First-principles data

formula, space group, theory, R at λ = 450 nm [%], R at λ = 550 nm [%], R at λ = 633 nm [%], R at λ = 650 nm [%]
Sr2PdAg3Zn4, P-4m2, r2SCAN meta-GGA, 69, 75, 79, 79
CoN, "F4̄3m, #216", r2SCAN meta-GGA, 62, 66, 69, 69
Fe₅Ta, "Cmmm, #65", r2SCAN meta-GGA, 54, 56, 59, 59
Ba₂GaNi₂, "C2/c, #15", r2SCAN meta-GGA, 52, 52, 54, 54
Ru₃W, "I4/mmm, #139", r2SCAN meta-GGA, 61, 69, 72, 72
IrSb₂Sr, "Cmcm, #63", r²SCAN+rVV10, 42, 43, 43, 43
Zn2Ga3Al4, C2/m, r2SCAN meta-GGA, 91, 90, 88, 88
Sc6As2PTe3, C2/m, r2SCAN meta-GGA, 33, 33, 33, 33
Na2Pt3Ga, R-3m, r2SCAN meta-GGA, 52, 55, 58, 59
BaPd₃Zn₂, "P6/mmm, #191", r2SCAN meta-GGA, 54, 51, 52, 53
ordered YAs₀.₂₅P₀.₇₅, "Cmmm, #65", r2SCAN meta-GGA, 34, 35, 37, 37
ErGaRh, "Pnma, #62", r2SCAN meta-GGA, 50, 52, 55, 55